Simulation summary

Within r²SCAN, barium peroxide (BaO2) (space group Pnma, No. 62) (P = 3 GPa) is found to have a lattice constant a of 8.478 Å, a lattice constant b of 5.307 Å, a lattice constant c of 4.268 Å, a density of 5.856 g/cm³, a mean distance to the nearest neighbour of 1.803 Å and a shortest distance from O to its first shell of neighbours of 1.463 Å. Measurements on BaO2 (tetragonal, I4/mmm) at ambient pressure find a density of 5.43 g/cm³.